Computed values

| Formula | Space group | Theory | Remark | Net moment [μB/atom] | lab value |
|---|---|---|---|---|---|
| hcp Ho | P63/mmc, No. 194 | AM05 | 4f moments left out | 0.00 | saturation moment per atom = 10.34 μB (extrapolated to 0 K) |
| Tl2CeP2S7 | P21/c | HSE | - | 0.08 | - |
| Th3Si2 | P4/mbm | rev-vdW-DF2 | - | 0.00 | - |
| Heusler Co2FeSi | - | revPBE+D3 | - | 1.35 | saturation moment per atom = 1.48 μB (full Heusler) |
| Cu4O3 | I41/amd, No. 141 | revTPSS | in its own antiferromagnetic order | 0.00 | - |
| hexagonal Fe2P | - | r2SCANh | in its own antiferromagnetic order | 0.00 | saturation moment per atom = 0.98 μB (hexagonal) |
| full-Heusler Co2FeGa | - | optB88-vdW | - | 1.25 | saturation moment per atom = 1.29 μB (at 4.2 or 5 K) |
| tolbachite (CuCl2) | C2/m | optB86b-vdW | in its own antiferromagnetic order | 0.00 | - |